* rutile hafnium(IV) oxide: hybrid DFT (HSE06) theoretical widest gap near the Fermi level 5.607 eV, theoretical gap between filled and empty levels 5.607 eV [experiment: HfO2 (monoclinic, P21/c): band gap 6.0 eV (approximate)]
* ZrO2 in C2/m, (110) surface, 9.0 Å film: HISS+SOC (remark: doubtful: it includes the strain energy of another functional's geometry) surface energy 0.90 J/m² [experiment: ZrO2 (amorphous): mean surface energy 0.5 J/m² (surface in air, drop solution calorimetry)]
* LaPd2Ga in R-3m, Al substituting for Ga, 1 in 8: r2SCAN+SOC (remark: doubtful: it includes the strain energy of another functional's geometry) substitution energy -0.16 eV
* monoclinic MnBiS2Br in C2/m, (100) face, 6.2 Å film: hybrid DFT (HSE06) (remark: not the ground state) net magnetic moment 1.00 μB per atom
* tetragonal La2Pd3TiGe4 in P-4m2, neutral Pd vacancy (VPd) (4-fold site), 30-atom cell, from the pure elements: MS1 (remark: doubtful: it includes the strain energy of another functional's geometry) formation energy 3.00 eV
* orthorhombic dicobalt germanide (Co2Ge) in Pnma: DFT (r2SCAN) density of states within about 0.4 eV of the Fermi level 0.771 states/eV per atom, spin polarisation near the Fermi level -43.89 %, largest spin moment on one atom 1.177 μB
* monoclinic KRhSeS in C2/m: hybrid DFT (HSE06) formation energy -0.94 eV per atom
* CsRbBr2F2 in Cmcm: DFT-LDA volume 26.2 Å³ per atom